Task: estimate the PBEsol result for D022 NbAl₃ (uniaxially strained by -1.5% along [100], zero transverse strain).
Answer: density of states within about 0.2 eV of the Fermi level 0.158 states/eV per atom, mean Fermi velocity 2.967 10⁵ m/s, energy relative to the unstrained cell 2.885 meV/atom and uniaxial stress, positive in tension -4.004 GPa

Q: What does PBEsol give for CuIn in P6/mmm, hexagonal?
A: The density of states within about 0.2 eV of the Fermi level is 0.334 states/eV per atom.

Task: estimate the mBEEF result for α-Sr2VO4 in I4/mmm (+0.8% biaxial strain in the (100) plane).
Answer: density of states within about 0.2 eV of the Fermi level 0.278 states/eV per atom, spin polarisation near the Fermi level 99.75 % and largest spin moment on one atom 1.055 μB

Task: estimate the r²SCAN result for LaZr2Zn in P4/mmm.
Answer: density of states within about 0.2 eV of the Fermi level 0.658 states/eV per atom, mean Fermi velocity 3.492 10⁵ m/s, Drude plasma energy (mean over directions) 3.458 eV, Drude plasma energy (in the basal plane) 3.729 eV, Drude plasma energy (along c) 2.840 eV and resistivity times mean free path, ρλ (mean over directions) 18.12 10⁻¹⁶ Ω m²

Task: estimate the rev-vdW-DF2 result for Ti₂InC MAX phase (+1.2% (10-10) biaxial strain).
Answer: density of states within about 0.2 eV of the Fermi level 0.327 states/eV per atom

Task: estimate the vdW-DF3-opt2 result for Hf₂WAu in P4/mmm, tetragonal.
Answer: density of states within about 0.2 eV of the Fermi level 0.760 states/eV per atom, mean Fermi velocity 4.349 10⁵ m/s, shear modulus (Hill average) 57.00 GPa, Young's modulus (Hill average) 153.6 GPa, elastic constant C11 243.8 GPa and elastic constant C12 147.0 GPa

Task: estimate the optB86b-vdW result for Mn₂FeAl₃ in P4/mmm, tetragonal (strained +2.25% in shear between [001] and [110]).
Answer: density of states within about 0.2 eV of the Fermi level 0.729 states/eV per atom, spin polarisation near the Fermi level -44.23 % and largest spin moment on one atom 2.004 μB

Q: What does r2SCAN+SOC give for Y6AlGaN2 in Fm-3m?
A: The density of states within about 0.2 eV of the Fermi level is 0.385 states/eV per atom.